Computed values

r2SCAN + spin-orbit coupling gives C20H24N4O6 (space group P-1) a valence-band spin splitting Δ_v of 0.00 meV, a spin-splitting parameter α of the valence band of 0.00 eV Å, a conduction-band spin splitting Δ_c of 0.00 meV and a conduction-band spin-splitting coefficient α of 0.00 eV Å.
r2SCAN+U predicts that TlAgNpCl6 (space group P-31c) has an energy above the convex hull of 10 meV per atom and a density of 4.33 g/cm^3.
r2SCAN+U predicts that MnWO3F2 (space group Cmcm) has an elastic tensor component C44 of 74.2 GPa, an elastic tensor component C55 of 39.3 GPa and an elastic tensor component C66 of 35.3 GPa.
r²SCAN gives orthorhombic neptunium an intraband plasma frequency of 2.52 eV, a r.m.s. Fermi speed of 1.48 ×10⁵ m/s, a product of resistivity and mean free path of 12.4 ×10⁻¹⁶ Ω m², a ħω_p,min of 2.43 eV, a plasma frequency along the direction where it is highest of 2.58 eV and a ρλ product along the best axis of 11.5 ×10⁻¹⁶ Ω m².
r²SCAN gives Pt2SnBi (space group Pmmn) an optical reflectivity R at 450 nm of 59 %, an optical reflectivity R at 550 nm of 67 %, an optical reflectivity R at 633 nm of 69 % and an optical reflectivity R at 650 nm of 70 %.
r²SCAN gives SrNb3O7N (space group Cm) a K_0 of 121 GPa.
r²SCAN gives Zn4Ga4Sn (space group C2/m) an optical reflectivity R at 450 nm of 84 %, an optical reflectivity R at 550 nm of 83 %, an optical reflectivity R at 633 nm of 83 % and an optical reflectivity R at 650 nm of 83 %.
r2SCAN+U+rVV10 predicts that KSrCrCl6 (space group P-31c) has an atomic volume of 29 A^3/atom.
r²SCAN gives Mg3Zr5 (space group Pmm2) a ⟨V_Bader⟩(Mg) of 11.3 Å^3 and a ⟨V_Bader⟩(Zr) of 29.9 Å^3.
r²SCAN gives SrCoGe3 (space group I4mm) a spectral extent of optical hyperbolicity of 0.00 eV and an absorptive part ε_2 of the interband dielectric function averaged from 800 to 2500 nm of 41.
r²SCAN predicts that CaScB12 (space group P4/mmm) has an atomic volume of 10 A^3/atom.
r2SCAN+U gives Fe3Pu(BO3)4 (space group C2) a 2p-projected electron count per B site in the occupied bands of 1.0, a B 2p-band center vs. VBM (occupied states) of -6.27 eV, a 2p-projected electron count per O site in the occupied bands of 5.0 and an O 2p-band center vs. VBM (occupied states) of -4.65 eV.
r²SCAN predicts that ScNi2P2 (space group P-3m1) has an elastic tensor component C11 of 213 GPa, an elastic tensor component C12 of 87.8 GPa, an elastic tensor component C13 of 113 GPa, an elastic tensor component C33 of 200 GPa, an elastic tensor component C44 of 63.8 GPa and an elastic tensor component C14 of 15.1 GPa.
r²SCAN gives tau-boride U2Co21B6 an absorption cross section per particle volume (C_abs/V) for a small sphere immersed in water, 400 to 700 nm of 12 μm²/μm³ and an absorption cross section per particle volume (C_abs/V) for a small sphere immersed in water, 700 to 1350 nm of 3.7 μm²/μm³.
r2SCAN+rVV10 gives Tl3ScPu2S6 (space group C2/m) a Pu 5f-band center vs. VBM (occupied states) of -0.62 eV, a 3p-projected electron count per S site in the occupied bands of 4.6 and a S 3p-band center vs. VBM (occupied states) of -2.95 eV.
r²SCAN gives Ni5RhSe8 (space group F-43m) a magnetic Curie temperature of 41 K.